At the r²SCAN-D4/SMD//B3LYP-D4 level, Si-Si bond oxidation by H₂O₂ in water (silicon cluster model Si(SiH₃)F₂-SiH₃) (3 additional explicit water molecules, 1 M etchant, stepwise oxidation) (remark: this method missed its lab check; the change with temperature is unreliable) shows a log10 of the pseudo-first-order Eyring rate constant per bond in s⁻¹ at 80 °C and 1 mol/L etchant of 7.4.
At the LC-ωPBE-D3(BJ)/SMD//B3LYP-D4 level, the aqueous cleavage of the Si-O bond of Si(CH3)2(OSi(CH3)3)-OSi(CH3)3 by OH⁻ (3 further explicit waters, etchant at 1 mol/L, associative path) (remark: this method missed its lab check; the change with temperature is unreliable) shows a log10 of the pseudo-first-order Eyring rate constant per bond in s⁻¹ at 80 °C and 1 mol/L etchant of -4.1.
At the ωB97M-V/C-PCM//B3LYP-D4 level, the aqueous cleavage of the Si-Br bond of SiH3-Br by water (helped by HF) (3 further explicit waters, etchant at 1 mol/L, associative path) (remark: this method missed its lab check; the change with temperature is unreliable; rough, as its top isn't a saddle) shows a log10 of the pseudo-first-order Eyring rate constant per bond in s⁻¹ at 80 °C and 1 mol/L etchant of 6.5.
At the LC-ωPBE-D3(BJ)/SMD//B3LYP-D4 level, the aqueous cleavage of the Si-Si bond of Si(SiH3)2(OH)-SiH3 (a cluster model of silicon) by F⁻ with NH4⁺ (3 further explicit waters, etchant at 1 mol/L, its parts already together, associative path) (remark: this method missed its lab check; the change with temperature is unreliable) shows a decadic logarithm of the Eyring–Polanyi rate per bond in s⁻¹ at 80 °C with the pre-formed etchant complex at 1 mol dm⁻³ of -1.6.